Simulation summary

Ru₅Ir (R32, rhombohedral)
functional: rSCAN
DOS within ~0.4 eV of EF: 0.812 states/eV per atom

FeSi-type RuSi (P213)
functional: PBE
volume per atom: 13.3 Å³/atom

LaThRu₆B₄ (P6/mmm, hexagonal)
functional: PBEsol
calculated band gap: 0.00 eV

FeB-type hafnium monosilicide (Pnma, orthorhombic), neutral Siᵢ, 32-atom cell, Hf-rich growth conditions
functional: PBE
formation energy: 5.98 eV

wurtzite InN (P63mc), (10-10) surface, 6.2 Å film
functional: revPBE+D3(BJ)
remark: doubtful: it includes the strain energy of another functional's geometry
surface energy γ: 1.52 J m-2

Ge7Si (R3m), neutral Ge vacancy (site 3 of 7), 32-atom cell
functional: r2SCAN
average displacement of first-nearest-neighbor atoms away from the defect site: -0.162 Å
max. displacement of host atoms: 0.393 Å

YSc₄N₅ (C2/m, monoclinic)
functional: PET-OMat-S (machine-learned potential)
volume per atom: 12.2 Å³/atom

Li₃Mg₂ (C2/m, monoclinic), (110) facet, 9.1 Å thin film
functional: PBEsol+D3(BJ)
remark: doubtful: it includes the strain energy of another functional's geometry
surface energy γ: 0.89 J m-2

ordered Cd₀.₅Hg₀.₅S (R3m, rhombohedral), (112̄0) facet, 8.4 Å thin film
functional: HSE06
ionization potential: 6.41 eV

In₃GaAlP₅ (Imm2, orthorhombic)
functional: PBEsol
calculated maximum bandgap in the neighbourhood of the Fermi energy: 1.084 eV
calculated electronic gap between occupied and empty levels: 1.084 eV

SnGeSSe (R3m, rhombohedral), (112̄0) facet, 6.0 Å thin film
functional: PET-OMat-S (machine-learned potential)
surface energy γ: 0.33 J m-2

calcite-type gallium borate (R3̄c, rhombohedral), Sn_{B}, 1 of 8 replaced
functional: r2SCAN
remark: doubtful: it includes the strain energy of another functional's geometry
substitution energy E_sub: 7.33 eV

MnP2SnSe6, sheet
functional: HSE06
electron affinity χ: 3.83 eV

ZrCuSiAs (P4/nmm, tetragonal), neutral Asᵢ, calculated in a cell of 32 atoms
functional: r2SCAN+rVV10
DOS within ~0.4 eV of EF: 0.296 states/eV per atom

theta-Al2O3 (C2/m), (001) surface, 16.5 Å film
functional: LDA
electron affinity χ: 4.22 eV
experiment: Al2O3 (phase not stated): electron affinity 1 eV

LiBr (lithium bromide) (P6₃/mmc, hexagonal)
functional: PBEsol
calculated maximum bandgap in the neighbourhood of the Fermi energy: 4.718 eV
calculated electronic gap between occupied and empty levels: 4.718 eV
experiment: LiBr (NaCl structure, Fm-3m): band gap 7.6 eV

Si₂GeO₆ (C2, monoclinic)
functional: r2SCAN
mean interatomic distance between silicon and its 4 nearest neighbouring atoms: 1.619 Å

Sn₆Ge₃Si₅ (P1, triclinic)
functional: LDA
DOS within ~0.4 eV of EF: 0.093 states/eV per atom

Zr₄Al₂CN (P3̄m1, trigonal), neutral Alᵢ, pure-element reservoirs, 32-atom supercell
functional: PET-OMAD-S (machine-learned potential)
formation energy: -0.26 eV

AlN (aluminum nitride), neutral V_{N} in a sheet, calculated in a cell of 32 atoms
functional: HSE06@PBE
calculated maximum bandgap in the neighbourhood of the Fermi energy: 3.301 eV
calculated electronic gap between occupied and empty levels: 0.697 eV
net spin magnetic moment per cell: 1 μB
highest spin magnetic moment among all atomic sites: 0.038 μB

AlGa₃N₂P₂ (P3m1, trigonal)
functional: PET-OMAD-S (machine-learned potential)
B0: 109 GPa

Bi₄Sb₂S₉, freestanding sheet
functional: PBEsol
nearest-neighbor distance averaged over all atoms: 2.710 Å
height difference Δz between the highest and lowest atoms: 6.610 Å
a-axis lattice constant: 3.941 Å
b: 20.53 Å
mean interatomic distance between sulfur and its 3 nearest neighbouring atoms: 2.769 Å

LiCdSn (P6₃/mmc, hexagonal), (112̄0) facet, 4.8 Å thin film
functional: PBEsol
vacuum work function: 4.09 eV

NaLaO₂ (sodium lanthanum oxide), (110) surface slab, ~8 Å thick
functional: r2SCAN
electron affinity χ: 1.29 eV

γ-stannous fluoride, (001) facet, 6.1 Å thin film
functional: HSE06
calculated minimum direct energy gap: 4.224 eV

Ta₃Nb₂VN₆ (P3, trigonal)
functional: RPBE
DOS within ~0.4 eV of EF: 0.182 states/eV per atom
enthalpy of mixing ΔH_mix from the P6̄ end members TaVN₂ and TaNbN₂: 6.205 meV atom⁻¹

Pd₃RuPt₂Si₃ (Amm2, orthorhombic)
functional: MACE-MPA-0 (machine-learned potential)
enthalpy of formation: -0.63 eV atom⁻¹

InGaS3 (Cm), (010) surface, 5.8 Å film
functional: PBE+D3
ionization potential: 6.22 eV

Hf2GeSiO8 (Pm)
functional: vdW-DF2
enthalpy of formation: -2.87 eV atom⁻¹

ordered InP₀.₅As₀.₅ (R3̄m, rhombohedral), (112̄0) facet, 5.9 Å thin film
functional: PBEsol
vacuum work function: 4.63 eV

ordered In₀.₅Ga₀.₅N (R3m, rhombohedral), neutral Gaᵢ, pure-element reservoirs, 28-atom supercell
functional: PBE
formation energy: 5.01 eV

Mn₃FeCo₄P₄ (Pm, monoclinic)
functional: PBE
remark: doubtful: it includes the strain energy of another functional's geometry
enthalpy of mixing ΔH_mix from the Pnma end members MnCoP and FeCoP: 3.177 meV atom⁻¹